Computed values

| Formula | Case | Method | Remark | Result |
|---|---|---|---|---|
| Ir(CH2CHCH2)(CO)3* dissociation into Ir(CH2CHCH2)(CO)2* and CO* on O-precovered Ir(111) (7.4 O/nm²) | lateral cell area: 1.61 nm² | rev-vdW-DF2 | this method missed its lab check on clean surfaces' barriers; a ligand is bound by another atom than usual; an adsorbed state may be short-lived | reaction barrier measured from the adsorbed reactant 0.07 eV |
| 2H-WS2 (P63/mmc) with Cl on 1% of the S sites (3.7×10²⁰ cm⁻³) | bulk layered crystal, periodic array of neutral dopants, at the undoped r2SCAN+rVV10 lattice, site symmetry m | r²SCAN+rVV10 | not checked against measurements; another form is close in energy, and other methods may prefer it | average distance from Cl to its nearest neighbors 2.590 Å; smallest first-neighbour distance around chlorine 2.487 Å; longest bond length around Cl 2.796 Å; displacement Δr of Cl relative to the host lattice site 0.27 Å; M_tot per dopant 1 μB; mean NN distance d_NN of the replaced atom (undoped host) 2.409 Å |
| nitrided SiO2/4H-SiC (polar faces) | interstitial H (charge -1; 2.1 Å into the 4H-SiC from the interface at the C face (000-1) of 4H-SiC; nearest its centre are H at 0.0 Å, C at 1.1 Å and C at 1.9 Å) in a stack | PBEsol on HSE06 geometries | atoms' shifts narrowly missed their lab check; one small model of the interface | initial-state C 1s BE shift due to the defect for the atom with the higher of 2 distinct values 2.4 Å from its center -0.51 eV; initial-state Si 2p BE with the defect minus that without it, for one atom 2.4 Å from the defect center -0.78 eV; initial-state Si 2p BE with the defect minus that without it, for one atom 2.5 Å from the defect center -0.76 eV; initial-state Si 2p BE with the defect minus that without it, for one atom 2.9 Å from the defect center -0.39 eV; initial-state N 1s BE with the defect minus that without it, for one atom 2.9 Å from the defect center -0.28 eV; initial-state C 1s BE with the defect minus that without it, for one atom 3.2 Å from the defect center -0.54 eV |
| AlN | Ca–Zr complex (Ca_Al–Zr_Al), charge +1, spin 1/2, about C1 symmetry, nucleus: N with 3 Al at 1.90 to 1.94 Å and 1 Ca at 2.19 Å, with the most spin | PBEsol on HSE06 geometries | - | ¹⁴N isotropic hyperfine coupling constant 16.0 MHz; nitrogen-14 anisotropic hyperfine parameter (A∥ − a)/2 25.5 MHz; C_Q(¹⁴N) 3.16 MHz; spin-up minus spin-down electron count in the atom's Voronoi cell 0.539 electrons |